First-principles data

With r2SCAN, we obtain for ordered Ba0.375Ca0.625 (R-3m) a density of states at the Fermi energy of 0.84 per eV per atom.

Calculations on Ca2Au2Sn3 (C2/m) with r2SCAN yield a density of states at the Fermi energy of 0.47 per eV per atom.

Calculations on CaAu6Sn (P-1) with r2SCAN yield a density of states at the Fermi energy of 0.33 per eV per atom.

With r2SCAN, we obtain for La10US16 (P-4) a density of states at the Fermi energy of 0.33 per eV per atom.

With r2SCAN, we obtain for GdCu2Si2 (I4/mmm) a density of states at the Fermi energy of 0.24 per eV per atom.

Calculations on BiAm3O3 (C2/m) with r2SCAN yield a density of states at the Fermi energy of 0.62 per eV per atom.

Calculations on Y2Mn3Al9 (Cmcm) with r2SCAN yield a density of states at the Fermi energy of 0.32 per eV per atom.

With r2SCAN, we obtain for SmZn (Pm-3m) a density of states at the Fermi energy of 1.10 per eV per atom.

With r2SCAN, we obtain for Hf4Ni2SbAs (Pm) a density of states at the Fermi energy of 0.65 per eV per atom.

Calculations on HfGa2Al (I4/mmm) with r2SCAN yield a density of states at the Fermi energy of 0.26 per eV per atom.

Calculations on SrCaAgZn (F-43m) with r2SCAN yield a density of states at the Fermi energy of 0.80 per eV per atom.

With r2SCAN, we obtain for Ca4AgAl3 (Pmm2) a density of states at the Fermi energy of 0.60 per eV per atom.